DFT results

We ran HSE06 on r2SCAN geometries on an O atom (bonded to 4 In at 2.18 to 2.31 Å) in indium gallium oxide (amorphous, 1 In per 2 Ga) (melt-quench model no. 8, without defects) (remark: such values missed their lab check; a learned potential made the glass) and found that its oxygen-17 quadrupolar coupling C_Q is 4.94 MHz.
We ran RPBE//r2SCAN+rVV10 on the reaction Si2Cl6(g) → Si2Cl5* + Cl* (dissociative adsorption) at the two atoms of one dimer (bare Ge and bare Ge) on otherwise H-covered Ge(001)-2×1 (2.56 nm² cell) (remark: not checked against measurements) and found that its adsorption energy before reaction (negative if bound) is 0.45 eV and its reaction energy with the separated reactants as the zero of energy, to the product is -0.56 eV.
We ran r2SCAN+rVV10 on a (101) superlattice of rutile TiO2 and HfO2 (1 and 3 cation planes in turn, stress-free, space group Pc, the ideal rutile cell's axes) (remark: not checked against measurements) and found that its lattice parameter a is 4.766 Å, its b-axis lattice constant is 4.775 Å, its unit-cell dimension c is 3.154 Å, its volume per formula unit is 35.90 Å3 and its maximum lattice angle deviation from 90° is 0.3 deg.
When an O atom (bonded to 1 Ga and 2 Zn; 2.84 Å from the defect) at an O vacancy (charge +2; the missing O was bonded to 2 Ga and 1 Zn; nearest metals Zn at 2.2 Å, Ga at 2.9 Å, Ga at 3.4 Å, Ga at 3.4 Å and Zn at 3.4 Å) in gallium zinc oxide (amorphous, 2 Ga per 1 Zn) is calculated with LAK on r2SCAN geometries (remark: such values missed their lab check; a learned potential made the glass; includes a lasting rearrangement of the glass), the oxygen-17 quadrupolar coupling C_Q is 4.07 MHz.
When an orthorhombic (Pca2_1) Hf₀.₅Zr₀.₅O₂(001) ferroelectric capacitor with O-terminated IrO₂(100) electrodes at zero bias (8 cation planes thick, ordered alloy, rutile IrO2 strained to fit the film, abrupt single-domain model, polarization counted from cubic fluorite, with 1/2 N added for each outermost cation at its top interface, polarized toward the top interface) is calculated with PBEsol on r2SCAN+rVV10 geometries (remark: not checked against measurements), the internal electric field along the film normal (positive along the polarization) is -4.1 MV/cm.
When the Moᵢ defect in sapphire (Al₂O₃) (spin magnetic moments of 1 and 0 μB in charge states -1 and -2, respectively) is calculated with HISS (remark: one charge is never the lowest (negative U); such values missed their lab check), the Franck–Condon relaxation energy in charge state -1 after a vertical transition from charge state -2 is 1.12 eV, the Huang–Rhys factor in charge state -1, starting from the geometry of charge state -2 is 15, the accepting-mode phonon energy ħΩ for charge state -1, along the -1/-2 configuration coordinate is 65 meV, the Franck–Condon relaxation energy in charge state -2 after a vertical transition from charge state -1 is 1.11 eV, the Huang–Rhys factor in charge state -2, starting from the geometry of charge state -1 is 15 and the accepting-mode phonon energy ħΩ for charge state -2, along the -1/-2 configuration coordinate is 64 meV.
When a Ga atom (bonded to 4 O; 3.79 Å from the defect) at interstitial H (charge +1; as a hydroxyl; nearest metals Zn at 2.5 Å, Ga at 2.5 Å, Ga at 2.5 Å, Ga at 2.6 Å and Zn at 2.8 Å) in amorphous Ga-Zn oxide (Ga:Zn = 1:1) is calculated with LAK on r2SCAN geometries (remark: such values missed their lab check; a learned potential made the glass; includes a lasting rearrangement of the glass; the sign means little, as η is near 1), the quadrupole interaction constant C_Q of the ⁷¹Ga nucleus is 9.9 MHz.
We ran LAK on r2SCAN geometries on a Zn atom (bonded to 4 O; 2.98 Å from the defect) at an O vacancy holding one H (charge +1; as H on metal; the missing O was bonded to 1 In, 2 Ga and 1 Zn; nearest metals Ga at 1.8 Å, In at 2.0 Å, Ga at 2.6 Å, Zn at 3.1 Å and Ga at 3.2 Å) in amorphous indium gallium zinc oxide with an atomic ratio of In:Ga:Zn = 3:2:1 (remark: such values missed their lab check; a learned potential made the glass) and found that its electric quadrupole interaction constant C_Q(⁶⁷Zn) is 39.5 MHz.
When the reaction RuCp2 → Ru(C5H5)* + C5H5* (dissociative adsorption) on clean Mo(110) (surface supercell of 1.12 nm²) is calculated with rev-vdW-DF2//r2SCAN+rVV10 (remark: r2SCAN+rVV10 missed its lab check on barriers; a higher saddle may lie on the way; a lower path may exist; the saddle covers only a later part of the step), the apparent activation energy (TS relative to the separated reactants) is -2.12 eV.
When the band of the bend of OH bonded to Si (mixed with the Si-O stretch of OH bonded to Si; motion of the slab's own bonds; 5 modes per cell) at the reacting site after the step O-HfCl3* + Me2NNH2 → O-HfCl2(NHNMe2)* + HCl (earlier: HfCl4 binds at O-H and loses Cl as HCl) on hydroxylated α-cristobalite SiO₂(101) (single silanols, 4.9 OH/nm²) (simulation cell of 1.6 nm²) is calculated with rev-vdW-DF2 (remark: such values missed their lab check in r2SCAN+rVV10; the product may have lower forms), the intensity-weighted band center in the harmonic approximation is 845 cm⁻¹.
We ran r2SCAN+rVV10 on Sn cluster with 2 atoms on Rh(111) (lowest-energy isomer identified, without surface reaction) (remark: this method missed its lab check; the slab's magnetism may be an artefact) and found that its energy gain per atom on clustering of isolated adatoms (positive if clustering is favourable) is 0.05 eV, its ΔE for detaching one adatom to infinite separation on the surface is 0.11 eV and its E_b = (E_slab + n E_atom − E_cluster/slab)/n is 4.98 eV.
We ran HSE06 hybrid DFT on the Sb_N defect in wurtzite AlN (space group P6₃mc, No. 186) (charge +1, spin 1/2, about C3v symmetry, nucleus: Sb with 4 Al at 2.39 to 2.55 Å, part of the defect and with the most spin) (remark: the isotropic part lacks core polarization) and found that its ¹²¹Sb HFC tensor principal value closest to zero is -307 MHz, its intermediate-magnitude principal value of the ¹²¹Sb hyperfine tensor is -307 MHz and its ¹²¹Sb HFC tensor principal component (largest in magnitude) is 1034 MHz.